First-principles data

monoclinic ordered FeSb1.5As0.5 (Pm, monoclinic) by r2SCAN => NN Fe–As separation 2.39 Å, NN Fe–Sb separation 2.54 Å
orthorhombic HgAg4F12 (Immm, orthorhombic) by r2SCAN => NN Ag–F separation 2.05 Å, NN Hg–F separation 2.32 Å
trigonal UAcTlO6 (P-31c, trigonal) by r2SCAN => effective mass of holes in the a–b plane 4.5 m₀, mh* along c 2.8 m₀
monoclinic SnCuLaS3 (P2_1/m, monoclinic) by r2SCAN => average Bader charge of La 1.86 e, average Bader charge of Cu 0.44 e, average Bader charge of Sn 1.14 e, average Bader charge of S -1.15 e